DFT results

Calculations on gaseous TaF5 (10 Pa in 100 Pa of N2) with CCSD(T)//PBE0-D3(BJ) (remark: not checked against measurements) yield a log10 of the equilibrium share of formula units existing as monomer at 100 °C of -2.5, a log10 of the equilibrium share of formula units existing as monomer at 200 °C of -0.2, a log10 of the equilibrium share of formula units existing as monomer at 300 °C of 0.0 and a log10 of the equilibrium share of formula units existing as monomer at 400 °C of 0.0. With CCSD(T)//PBE0-D3(BJ), we obtain for gaseous AlH(CH3)2 (10 Pa in 100 Pa N₂) (remark: not checked against measurements) a log10 of the equilibrium share of formula units existing as monomer at 100 °C of -3.4, a log10 of the equilibrium share of formula units existing as monomer at 200 °C of -1.2, a log10 of the equilibrium share of formula units existing as monomer at 300 °C of -0.1 and a log10 of the equilibrium share of formula units existing as monomer at 400 °C of 0.0. With ωB97M-V//PBE0-D3(BJ), we obtain for gaseous ZrI4 (10 Pa in 100 Pa N₂) (remark: not checked against measurements) a log10 of the equilibrium share of formula units existing as monomer at 100 °C of 0.0, a log10 of the equilibrium share of formula units existing as monomer at 200 °C of 0.0, a log10 of the equilibrium share of formula units existing as monomer at 300 °C of 0.0 and a log10 of the equilibrium share of formula units existing as monomer at 400 °C of 0.0. With ωB97M(2)//PBE0-D3(BJ), we obtain for gaseous TiF4 (10 Pa in 100 Pa of N2) (remark: not checked against measurements) a log10 of the equilibrium share of formula units existing as monomer at 100 °C of 0.0, a log10 of the equilibrium share of formula units existing as monomer at 200 °C of 0.0, a log10 of the equilibrium share of formula units existing as monomer at 300 °C of 0.0 and a log10 of the equilibrium share of formula units existing as monomer at 400 °C of 0.0. With CCSD(T)//PBE0-D3(BJ), we obtain for gaseous ScCl3 (10 Pa in 100 Pa N₂) (remark: not checked against measurements) a log10 of the equilibrium share of formula units existing as monomer at 100 °C of -8.8, a log10 of the equilibrium share of formula units existing as monomer at 200 °C of -5.5, a log10 of the equilibrium share of formula units existing as monomer at 300 °C of -3.4 and a log10 of the equilibrium share of formula units existing as monomer at 400 °C of -2.0. With r2SCAN-D4//PBE0-D3(BJ), we obtain for gaseous MoO2Cl2 (10 Pa in 100 Pa N₂) (remark: not checked against measurements) a log10 of the equilibrium share of formula units existing as monomer at 100 °C of 0.0, a log10 of the equilibrium share of formula units existing as monomer at 200 °C of 0.0, a log10 of the equilibrium share of formula units existing as monomer at 300 °C of 0.0 and a log10 of the equilibrium share of formula units existing as monomer at 400 °C of 0.0. With ωB97M-V//PBE0-D3(BJ), we obtain for gaseous AlI3 (10 Pa in 100 Pa N₂) (remark: not checked against measurements) a log10 of the equilibrium share of formula units existing as monomer at 100 °C of -0.8, a log10 of the equilibrium share of formula units existing as monomer at 200 °C of 0.0, a log10 of the equilibrium share of formula units existing as monomer at 300 °C of 0.0 and a log10 of the equilibrium share of formula units existing as monomer at 400 °C of 0.0. Calculations on gaseous CoCl2 (10 Pa in 100 Pa of N2) with PBE0-D3(BJ) (remark: not checked against measurements; a ground state's spin is unsure) yield a log10 of the equilibrium share of formula units existing as monomer at 100 °C of -3.4, a log10 of the equilibrium share of formula units existing as monomer at 200 °C of -1.5, a log10 of the equilibrium share of formula units existing as monomer at 300 °C of -0.3 and a log10 of the equilibrium share of formula units existing as monomer at 400 °C of 0.0.